Calculated properties

compound, symmetry, case, theory, remark, result
amorphous In-Zn oxide (In:Zn = 1:3), -, "O atom (bonded to 1 In and 3 Zn; 2.75 Å from the defect) at interstitial H (charge -1; as a hydroxyl; nearest metals Zn at 2.3 Å, Zn at 2.4 Å, Zn at 2.4 Å, In at 2.7 Å and Zn at 2.8 Å)", HSE06 on r2SCAN geometries, "such values missed their lab check; a learned potential made the glass; it may ionize in a larger cell; metals trap two of the electrons, and in HSE06 such forms are almost never as stable as charge +1; includes a lasting rearrangement of the glass", quadrupole coupling C_Q of ¹⁷O -2.43 MHz
"Gd-substituted Pbca HfO2 (antipolar orthorhombic), Gd/(all cations) = 6.25%, compensating O vacancy site fraction = 1.56%", -, "lattice-matched to the polar phase's (001) plane under -1% biaxial strain, own minimum-energy orientation, cation disorder from a single Hf30Gd2O63 SQS", HSE06 on r2SCAN+rVV10 geometries, not checked against measurements; 4f levels left out, highest filled level relative to the polar Pca21 film's (aligned at the anions) -0.13 eV; lowest empty level relative to the polar Pca21 film's (aligned at the anions) 0.57 eV
GaN, -, "tin-indium pair (Sn(Ga)–In(Ga)), charge +1, atom: N with 2 Ga at 1.94 to 1.95 Å, 1 Sn at 2.04 Å and 1 In at 2.13 Å, 2.0 Å from the defect", PBEsol ΔSCF on r2SCAN geometries, such values missed their lab check, core-level N 1s binding-energy shift (relative to the perfect crystal) 0.55 eV
"fluorinated wurtzite ZnO(10-10), with 11.9 F per nm²", -, "Cl atom (in Cl3Ti; bonded to Ti; one of 2 alike) of reacted TiCl4 (split into Cl3Ti (on F, O and Zn) and Cl (on Zn)), coverage 0.75 per nm²", r2SCAN on r2SCAN+rVV10 geometries, "the surface is metastable, as it has a lower form; other products may be lower", "Bader charge of Cl (ground state) -0.47 e; Bader charge of Cl (with the core hole, counting its charge) 0.13 e; adsorbate's gain of Bader electrons with the core hole (which overstates the charge transfer) 0.32; range of the initial-state Cl 2p3/2 shifts over the like atoms (highest less lowest) 0.22 eV"
wurtzite AlN, P63mc, "Ca on Al's site next to Ge on Al's site, in its lowest form at each charge", HSE06, not checked against measurements, "change in formation energy at a hydrostatic volume change of -1.5% (charge +1, Fermi level at the valence band top) 251 meV; change in formation energy at a hydrostatic volume change of +1.5% (charge +1, Fermi level at the valence band top) -245 meV; change in formation energy at -2% biaxial strain in the (001) plane (charge +1, Fermi level at the valence band top) 353 meV; change in formation energy at +2% biaxial strain in the (001) plane (charge +1, Fermi level at the valence band top) -371 meV; change in formation energy at -1% strain under uniaxial stress along [100] in the most favourable orientation (charge +1, Fermi level at the valence band top) 51 meV; change in formation energy at +1% strain under uniaxial stress along [100] in the most favourable orientation (charge +1, Fermi level at the valence band top) -77 meV"
diffusion of the pair of substitutional Al and a vacancy on Si sites along the Σ11 (113)[1-10] symmetric tilt grain boundary in fluorite CoSi2, -, -, r²SCAN, not checked against measurements; a lower path may exist, "migration barrier (along [1-10]) 2.57 eV; migration barrier (along [33-2]) 2.74 eV; migration barrier in the easiest direction minus the bulk's 0.55 eV; migration barrier in the easiest direction minus the bulk's, plus the segregation energy -1.85 eV"
Al2O3 on (001) silicon, -, "O vacancy with added 2 H (charge +2; 1.0 Å into the amorphous Al2O3 from the interface; nearest its centre are H at 1.3 Å, O at 1.4 Å and O at 1.8 Å) in a stack", PBEsol on HSE06 geometries, atoms' shifts narrowly missed their lab check; one small model of the interface; includes a wider rearrangement of the stack; the passivant doesn't stay bonded at the defect, initial-state O 1s binding-energy shift caused by the defect (one atom 3.6 Å from the defect's centre) 0.01 eV; initial-state O 1s binding-energy shift caused by the defect (one atom 3.8 Å from the defect's centre) 0.92 eV; initial-state Al 2p binding-energy shift caused by the defect (one atom 4.0 Å from the defect's centre) 0.86 eV; initial-state O 1s binding-energy shift caused by the defect (one atom 4.1 Å from the defect's centre) 2.07 eV; initial-state Al 2p binding-energy shift caused by the defect (one atom 5.3 Å from the defect's centre) 0.53 eV; initial-state Al 2p binding-energy shift caused by the defect (one atom 5.4 Å from the defect's centre) 1.69 eV
amorphous indium gallium zinc oxide with an atomic ratio of In:Ga:Zn = 2:1:2, -, "O atom (neighbours Ga at 1.85 Å (which has 4 O), Zn at 2.04 Å (4 O), In at 2.07 Å (5 O); 1.38 Å from the defect) at an O vacancy (charge +2; the missing O was bonded to 2 In and 1 Ga; nearest metals Ga at 2.0 Å, In at 2.4 Å, In at 2.4 Å, Zn at 3.1 Å and Ga at 3.3 Å)", r2SCAN ΔSCF, "not checked against measurements; a learned potential made the glass; without the cell's charged background, about 0.2 eV higher per unit of positive charge", core-level O 1s binding-energy shift (relative to its element's mean in the defect-free film) 0.92 eV
Si0.5Ge0.5(100) p(2×2) buckled-dimer surface with 4.9 HF nm⁻² adsorbed on the initially clean surface, -, "removal of one surface atom as SiF4(g), 1.23 nm^2 surface supercell", rev-vdW-DF2//r2SCAN+rVV10, "not checked against measurements; a rebuilt layer, which a real surface needn't reach; an upper bound; one random arrangement of the alloy", "removal energy (at the easiest site found, with any ligands taken from the surface) 1.56 eV"
bixbyite Y2O3, -, "vacancy-germanium pair (V(Y)–Ge(Y)), charge -1, spin 1/2, on the Y site with 6 O at a mean 2.28 Å and the Y site with 6 O at a mean 2.28 Å, about C1 symmetry, nucleus: Y with 6 O at 2.20 to 2.50 Å, 2.22 Å from the atom with the most spin", DD-PBE0 on HSE06 geometries, this charge is never the stable one, net spin on the atom (in its Voronoi cell) -0.007 electrons
wurtzite CdSe (P63mc) with I on 2.78% of the Se sites (4.9×10²⁰ cm⁻³), -, "periodic array of neutral dopants, at the undoped r2SCAN+rVV10 lattice, no spin-orbit coupling", TASK on r2SCAN geometries, not checked against measurements, "band velocity relative to the undoped band's (corrected for the array's band folding, at the Fermi surface) 1; spectral weight kept by the unfolded band (at the Fermi surface) 99 %; share of the band on I (at the Fermi surface) 1.0 %; share of the band on the replaced atom before doping (at the Fermi surface) 1.3 %"
GaP, F-43m, "S on P's site at the Ga core of the Lomer edge dislocation, Burgers vector 1/2⟨110⟩, line along ⟨110⟩, glide plane (001), core structure: 5/7 ring, one defect per 15.4 Å of line", r²SCAN, the crystal between the cell's cores is strongly sheared, "distance from S to its nearest atom (at the core, charge +1) 2.32 Å; Löwdin charge of S (at the core, charge +1) -0.07 e; distance of its best site from the core's centre (charge +1) 3.5 Å; excess Voronoi volume of its best site in the clean core (charge +1) -6.3 %"
tetragonal TiSrO3, -, "cadmium atom occupying a titanium lattice site, spin magnetic moments of 1 and 0 μB in charge states +1 and 0, respectively, metastable in charge state 0", DD-r2SCAN, depends on the cell's size; may include a distortion of the host itself; such values missed their lab check, "effective phonon energy (charge +1, along the +1/0 configuration coordinate) 30 meV; relaxation energy (charge 0, from the geometry of charge +1) 1.54 eV; Huang Rhys factor (charge 0, from the geometry of charge +1) 44; effective phonon energy (charge 0, along the +1/0 configuration coordinate) 30 meV; emission width at 0 K (electron capture at charge +1) 0.62 eV"
amorphous ternary oxide containing indium and gallium in a mole ratio of 1 to 2, -, "Ga atom (bonded to 5 O at 1.85 to 2.06 Å) (the lower in coupling of 2 such), no defects, quench #5", LAK on r2SCAN geometries, such values missed their lab check; a learned potential made the glass, quadrupole coupling C_Q of ⁷¹Ga -21.4 MHz
Ag replacing Si at a (011) twin boundary in NiSi (MnP-type), -, solute coverage 1.51 atoms/nm², PBEsol + Landauer transport, the same calculation in r2SCAN missed its lab check on pure metals' clean boundaries; the solute hardly binds there; the solute's site lies off the boundary plane; may not be converged, specific resistance added to the clean boundary's 0.51 fΩ m²; specific resistance 2.29 fΩ m²; mean electron reflection probability 56.6 %; Landauer conductance per area 0.2473 ×10¹⁵ S/m²
glassy CaMgSi2O6, -, "reaction Mg-O + NH3 → Mg-NH2 + H-O of one molecule with one Mg-O bond, one representative 1.99 Å Mg–O bond, attacked Mg bonded to 5 O, leaving O bonded to 1 Si, 1 Mg and 1 Ca at 101° and 114° to the bond", PBE0-D3(BJ) on r2SCAN+rVV10 geometries, "barely checked against measurements; a learned potential made the glass; other bonds change too; probably about 0.2 eV too low, to judge by coupled cluster on molecules; the search is unsure in glasses with a metal; includes the molecule's move from another atom, where it may react more easily; the product is barely a minimum", activation barrier (from the molecule's lowest state beside the bond) 1.91 eV